Computed values

DFT-PBE predicts that TiSn (P-6m2) has an electronic density of states near the Fermi level (within about 0.4 eV) of 1.322 states/eV per atom.
DFT (r2SCAN) predicts that AsSiW (P4/nmm) has a lowest optical-branch frequency at the BZ center (negative for an imaginary mode) of 115.6 cm^-1.
TPSS predicts that Ge<sub>2</sub>O<sub>8</sub>SnW (Cmm2) (remark: doubtful: it includes the strain energy of another functional's geometry) has an enthalpy of formation of -1.68 eV per atom.
DFT (LDA) predicts that PbMgS2 (R3m) (at 6 GPa) has a volume of 24.0 Å3/atom.
PET-MAD-S 1.6+D3(BJ) (machine-learned potential) predicts that Ga4Te2SeS (P3m1) (P3m1 order with 12% unlike pairs) has an enthalpy of formation of -0.55 eV per atom.
DFT-PBEsol predicts that Cu<sub>3</sub>Ru (C2/m) has a mean distance between the ruthenium site and the 12 closest atoms of 2.576 Å.
PET-OMat-S (machine-learned potential) gives CdCu<sub>2</sub> (I4/mmm) an enthalpy of formation of 0.06 eV per atom. When CdCu2 (MgZn2 type (C14), P63/mmc) is measured, the formation enthalpy is -6.4 kJ/mol (298 K).
GLLB-SC predicts that CdSSeZn (Pmm2) (-1.6% biaxial strain in the (001) plane) has an average electron effective mass of 0.14 m0.
PBE+D4 gives AlB<sub>5</sub>P<sub>6</sub> (P-62m) (at 4 GPa) (remark: doubtful) an electronic density of states near the Fermi level (within about 0.4 eV) of 0.101 states/eV per atom.
TPSS predicts that O<sub>6</sub>Pb<sub>2</sub>SnTi (Pmm2) has a computed bandgap of 2.00 eV.
DFT-PBEsol gives GeSeSnTe (Amm2) (-1.5% biaxial strain in the (001) plane) a volume of 25.4 Å3/atom.
PBE+D3(BJ) gives PbSnAs2 (R3m) a cell length a of 4.175 Å, a unit cell dimension c of 26.80 Å, a ρ of 5.857 g cm⁻³ and a nearest-neighbor distance averaged over all atoms of 2.668 Å.
DFT-PBE predicts that CdO<sub>2</sub>Zn (R3m) (+3% biaxial strain in the (10-10) plane) (remark: without LO-TO splitting) has a highest phonon wavenumber at q = 0 (without LO–TO splitting) of 488 cm^-1.
hybrid DFT (HSE06) predicts that AsClCuGa (I2<sub>1</sub>2<sub>1</sub>2<sub>1</sub>) (remark: doubtful: the step to a band edge, which was taken from another method's bands, may not hold here) has a computed E<sub>g</sub> (direct) of 1.377 eV.
DFT (r2SCAN) gives F<sub>4</sub>KNaNi (Fmm2) (+1% biaxial strain in the (110) plane) a cell length a of 5.628 Å, a unit-cell parameter b of 5.529 Å, a unit cell dimension c of 12.53 Å, a ρ of 3.353 g cm⁻³, a nearest-neighbor distance averaged over all atoms of 2.120 Å and a shortest K–neighbor distance in the first coordination shell of 2.467 Å.
PBE+D3(BJ) predicts that AlCuI<sub>4</sub> (P2/m) (at 1.5 GPa) has a m<sub>h</sub>* (harmonic average over directions) of 0.781 m0.
DFT-PBEsol predicts that an ultrathin sheet of MoTe<sub>4</sub>V has an electronic density of states near the Fermi level (within about 0.2 eV) of 0.669 states/eV per atom.
MACE-MPA-0 (machine-learned potential) predicts that Co<sub>2</sub>NiRh (R-3m) has an enthalpy of formation of 0.08 eV per atom.
DFT-PBEsol gives O<sub>5</sub>SnW (Amm2) a ρ of 6.490 g cm⁻³, a nearest-neighbor distance averaged over all atoms of 1.897 Å, a cell length a of 3.808 Å, a unit-cell parameter b of 3.793 Å, a unit cell dimension c of 13.55 Å and a mean distance between the tin site and the 5 closest atoms of 2.019 Å.
DFT (LDA) predicts that InGaNAs (R3m) (remark: without LO-TO splitting) has a highest phonon wavenumber at q = 0 (without LO–TO splitting) of 488 cm^-1.
Tersoff (force field) gives orthorhombic tridymite (SiO2) (C2221) (+1.5% uniaxial strain along [010]) a strain energy of 1.025 meV/atom and a uniaxial stress σ (positive in tension) of 1.428 GPa.
CHGNet 0.3.0 (machine-learned potential) predicts that Zn2SeTe (R3m) (-2% uniaxial strain along [0001]) has a lowest optical-branch frequency at the BZ center (negative for an imaginary mode) of 37.39 cm^-1.
hybrid DFT (HSE06) predicts that Cu2O (Pn-3m) (+1.5% uniaxial strain along [111]) has a computed bandgap of 2.04 eV. Experiment gives unstrained Cu2O (cuprite, Pn-3m) a band gap of 2.1 eV.
DFT-PBE gives R8 Ge (R-3) an electronic density of states near the Fermi level (within about 0.2 eV) of 0.130 states/eV per atom.